At the r²SCAN level, InZn₂Au₂AgY₃ (space group #38) shows a reflectance (450 nm) of 51 %, a reflectance (550 nm) of 56 %, a reflectance (633 nm) of 60 % and a reflectance (650 nm) of 60 %.
According to r²SCAN, Mg2Pd2In (space group Immm) has a permittivity at 633 nm (ε1) of -6.3 and a permittivity at 633 nm (ε2) of 6.8.
According to r2SCAN+rVV10, the barium indium selenide Ba₅InSe₆ (space group #12) has a mean Bader charge (Ba) of 1.43 e, a mean Bader charge (In) of 0.88 e and a mean Bader charge (Se) of -1.34 e.
At the r²SCAN level, the rubidium silver oxide RbAgO₂ (space group #63) shows a theoretical least direct gap of 1.83 eV.